DFT results

DFT-r2SCAN run on Ni2FeO4 (Fd-3m), Ni-site Mg, 25% Mg finished: spin polarisation near the Fermi level = 98.18 %
DFT-HSE06 run on AuKS3 (001) surface (C2/c), 13.8 Å film finished: calculated smallest direct gap = 3.160 eV
DFT-r2SCAN run on AgYMg (P-62m) finished: density of states within about 0.4 eV of the Fermi level = 0.798 states/eV per atom
SevenNet-l3i5+D3(BJ) (machine-learned potential) run on ordered Sn0.6Ge0.4SSe (Cm) finished: bulk modulus = 29 GPa
DFT-HSE06 run on In6N3PAs2 (P3m1), In-site Zn (site 1 of 6), 1 in 18 finished: density of states within about 0.4 eV of the Fermi level = 0.116 states/eV per atom
LDA (VWN) run on CrPdAg2 (P4/mmm) finished: density of states within about 0.4 eV of the Fermi level = 0.702 states/eV per atom, spin polarisation near the Fermi level = 75.66 %, largest spin moment on one atom = 3.595 μB
PET-MAD-S 1.6 (machine-learned potential) run on silver(I) fluoride (AgF) (P63/mmc), (10-10) face, 7.9 Å film finished: surface energy = 0.42 J/m2
r2SCAN+SOC run on ordered Cd0.8Zn0.2Se0.4Te0.6 (Imm2) (remark: doubtful: it includes the strain energy of another functional's geometry) finished: formation energy = -0.63 eV/atom